According to isotropic Eliashberg theory in r2SCAN, RaAu [Cmcm] has a Tc obtained from the isotropic Eliashberg equations with the r²SCAN functional of 0.0 K. At the DFT-HSE06 level, Mg2SrTeO6 [C2/m] shows a calculated Eg (direct) of 5.36 eV.